molybdenum disulfide/bismuth oxyiodide bilayer was studied in r2SCAN+rVV10 with HSE06 band edges, where its conduction band lineup (MoS2 measured from BiOI) equals 0.616 eV.
zirconium triselenide/copper tungsten sulfide bilayer was studied in r2SCAN+rVV10 with HSE06 band edges, where its conduction band lineup (ZrSe3 measured from Cu2WS4) equals -0.737 eV.
germanium monohydride/tungsten diselenide bilayer was studied in r2SCAN+rVV10 with HSE06 band edges, where its conduction band lineup (GeH measured from WSe2) equals 0.356 eV.
Within r2SCAN+rVV10 with HSE06 band edges, Mo0.25W0.75Se2/PtTeSe bilayer is found to have a conduction band lineup (Mo0.25W0.75Se2 measured from PtTeSe) of 0.868 eV.
Within r2SCAN+rVV10 with HSE06 band edges, Mo0.5W0.5Se2/tungsten diselenide bilayer is found to have a conduction band lineup (Mo0.5W0.5Se2 measured from WSe2) of -0.143 eV.
antimonene/MoSi2N4 bilayer was studied in r2SCAN+rVV10 with HSE06 band edges, where its conduction band lineup (antimonene measured from MoSi2N4) equals 0.223 eV.
Within r2SCAN+rVV10 with HSE06 band edges, Mo0.75W0.25S2/indium monoselenide bilayer is found to have a conduction band lineup (Mo0.75W0.25S2 measured from InSe) of -0.0446 eV.
Within r2SCAN+rVV10 with HSE06 band edges, PtSeTe on PdSe2 is found to have a conduction band lineup (PtSeTe measured from PdSe2) of -0.0918 eV.
Within r2SCAN+rVV10 with HSE06 band edges, bismuth telluride/tungsten diselenide bilayer is found to have a conduction band lineup (Bi2Te3 measured from WSe2) of -1.46 eV.
yttrium oxybromide/Mo0.5W0.5S2 bilayer was studied in r2SCAN+rVV10 with HSE06 band edges, where its conduction band lineup (YOBr measured from Mo0.5W0.5S2) equals 1.86 eV.
BN on MoSe2 was studied in r2SCAN+rVV10 with HSE06 band edges, where its conduction band lineup (BN measured from MoSe2) equals 2.75 eV.
Within r2SCAN+rVV10 with HSE06 band edges, calcium iodide/antimony telluride bilayer is found to have a conduction band lineup (CaI2 measured from Sb2Te3) of 1.99 eV.